Within GGA-PBE, TaMo3N4 (space group P2/m) is found to have a formation energy from the elements of -0.56 eV/atom.

Cd4Sn3Pb (space group I-42m) was studied in RPBE, where its atomic volume equals 29.0 Å³ per atom.